Compound; System; Functional; Remark; Result
a-InGaZnO4 (low density, 5.53 g/cc); "O atom (bonded to 1 Ga and 2 Zn; 3.59 Å from the defect) at an O vacancy holding one H (charge -1; as H on metal; the missing O was bonded to 2 In and 1 Zn; nearest metals In at 2.0 Å, In at 2.1 Å, Zn at 2.7 Å, Zn at 3.5 Å and In at 3.6 Å)"; LAK on r2SCAN geometries; "such values missed their lab check; a learned potential made the glass; it may ionize in a larger cell; metals trap two of the electrons, and in HSE06 such forms are almost never as stable as charge +1"; quadrupole coupling C_Q of ¹⁷O 4.89 MHz
alpha-quartz SiO2; pair made of an O self-interstitial and Hf replacing Si, charge -1, spin 1/2, about C1 symmetry, nucleus: Si with 4 O at 1.59 to 1.63 Å, 2.96 Å from the atom with the most spin; HSE06; -; net spin on the atom (in its Voronoi cell) 0.000 electrons